DFT results

formula & case & theory & remark & work function shift relative to the uncoated surface [eV] \\
\hline
adsorbate-free Cu(111) surface & ordered monolayer of the thiol C6HF5S (R-SH → RS* + ½ H2, R = pentafluorophenyl), surface density 3.64 molecules per nm², 2 in each cell & optB88-vdW on rev-vdW-DF2 geometries & this kind of calculation missed its lab check; without the metal adatoms that real thiolates bind; such changes were mostly too negative; noisy by about 0.05 eV & 0.32 \\